Computed values

Compound  Symmetry  Case  Functional  Remark  Surface energy [J m⁻²]
(101)-oriented NbBiO4 surface  I4_1/a  film 9.6 angstroms in thickness  r²SCAN+rVV10  -  0.7
AuIn2  Fm-3m  (311) surface, 9.9 Å film  PET-OMat-S (machine-learned potential)  -  0.6
(110)-oriented Rh4CrTi5 surface  P4/mmm  film 8.4 angstroms in thickness  MACE-MPA-0 (machine-learned potential)  -  1.9
(110)-oriented Sc5As4S surface  I4/m  film 12.0 angstroms in thickness  r²SCAN+SOC  doubtful: it includes the strain energy of another functional's geometry  1.2
(11-20)-oriented Ni3PtFe4 surface  R3m  film 5.1 angstroms in thickness  DFT-r2SCAN  -  2.2
Ta2AuAl  P4mm  (110) surface, 8.0 Å film  DFT-PBEsol  -  2.1
(110)-oriented Ni3Ir surface  P4/mmm  film 9.2 angstroms in thickness  PET-OMat-S (machine-learned potential)  -  2.4
CdZn2Se3  Cc  (010) surface, 12.3 Å film  DFT (LDA)  doubtful: it includes the strain energy of another functional's geometry  0.5
(100)-oriented In2AgSbTe2 surface  Cmc2_1  film 13.7 angstroms in thickness  r²SCAN+D4  doubtful: it includes the strain energy of another functional's geometry  0.3
L10 NiFe  P4/mmm  (110) surface, 5.2 Å film  DFT-PBEsol  -  2.8
(100)-oriented Co2CaBP surface  I4mm  film 7.2 angstroms in thickness  DFT-PBEsol  -  2.0
(110)-oriented NbHfTiC3 surface  I4mm  film 8.9 angstroms in thickness  DFT-r2SCAN  -  1.6
(10-10)-oriented ScCaSe2 surface  R-3m  film 5.7 angstroms in thickness  MACE-MPA-0 (machine-learned potential)  -  0.8
(100)-oriented WV8 surface  I4/mmm  film 8.9 angstroms in thickness  DFT-PBEsol  -  2.8
(110)-oriented SnAuPd surface  I4mm  film 10.0 angstroms in thickness  HSE12s  doubtful: it includes the strain energy of another functional's geometry  0.5
CaBiO3  P21/c  (010) surface, 6.0 Å film  DFT-HSE06  -  0.8
(100)-oriented Ni3Pd2Co2 surface  Imm2  film 6.4 angstroms in thickness  SevenNet-0 (machine-learned potential)  -  1.9
Ta2WMo6  C2/m  (001) surface, 9.8 Å film  DFT-PBEsol  -  3.5
(010)-oriented MoWZrN2 surface  Cc  film 10.4 angstroms in thickness  DFT-r2SCAN  -  2.5
Ca4In3  R-3  (10-10) surface, 8.3 Å film  DFT-HSE06  doubtful: it includes the strain energy of another functional's geometry  0.6
Pd5Au  C2/m  (100) surface, 4.5 Å film  DFT-r2SCAN  -  1.4
(110)-oriented PdTi5 surface  P4/mmm  film 6.1 angstroms in thickness  DFT-HSE06  doubtful: it includes the strain energy of another functional's geometry  1.8
(110)-oriented AlAg4 surface  I4/m  film 9.0 angstroms in thickness  DFT-r2SCAN  -  1.2
L12 FePd3  Pm-3m  (311) surface, 5.8 Å film  PET-OMat-S (machine-learned potential)  -  1.7